First-principles data

When COTi4 (#74) is calculated with r²SCAN, with independent particles, the film's extinction coefficient k at 248 nm is 2.23 and the film's refractive index n at 248 nm is 2.01.
We ran r²SCAN, with independent particles on BaO4Pd2 (#88) and found that its film's extinction coefficient k at 248 nm is 0.90 and its film's refractive index n at 248 nm is 1.74.
When InSb2Te (#123) is calculated with r²SCAN+rVV10, with independent particles, the film's extinction coefficient k at 248 nm is 1.93 and the film's refractive index n at 248 nm is 0.96.
We ran r²SCAN, with independent particles on VCo (Pm-3m) and found that its film's extinction coefficient k at 248 nm is 3.27.
We ran r²SCAN+U with the gap of HSE06, with independent particles on CoCu2O5Si (#12) and found that its film's extinction coefficient k at 248 nm is 0.36 and its film's refractive index n at 248 nm is 1.99.
When Au4Ba5 (#64) is calculated with r²SCAN, with independent particles, the film's extinction coefficient k at 248 nm is 1.72 and the film's refractive index n at 248 nm is 1.98.
We ran r²SCAN, with independent particles on NiTe2V (#164) and found that its film's extinction coefficient k at 248 nm is 2.05 and its film's refractive index n at 248 nm is 2.60.
We ran r²SCAN, with independent particles on LiO8Ti4 (#216) and found that its film's extinction coefficient k at 248 nm is 0.73 and its film's refractive index n at 248 nm is 2.26.
When Fe5Al8 (I-43m) is calculated with r²SCAN, with independent particles, the film's extinction coefficient k at 248 nm is 2.86 and the film's refractive index n at 248 nm is 2.42.
When γ-CsI3Pb is calculated with r²SCAN+rVV10 with the gap of HSE06, with independent particles, the film's extinction coefficient k at 248 nm is 0.98 and the film's refractive index n at 248 nm is 1.56.
We ran r²SCAN with the gap of HSE06, with independent particles on Fe2OS2Sr (#59) and found that its film's extinction coefficient k at 248 nm is 0.89 and its film's refractive index n at 248 nm is 2.37.
We ran r²SCAN+D4 with the gap of HSE06, with independent particles on α-Sb2Te3 and found that its film's extinction coefficient k at 248 nm is 1.99 and its film's refractive index n at 248 nm is 0.68.